r2SCAN on HSE06 geometries gives As_N–Be_Ga in hexagonal gallium(III) nitride (charge 0, spin 1/2, about Cs symmetry, nucleus: Ga with 4 N at 1.94 to 1.95 Å, 4.77 Å from the atom with the most spin, mean of 2 alike) (remark: the sign means little, as η is near 1) a C_Q(⁶⁹Ga) of 3.10 MHz.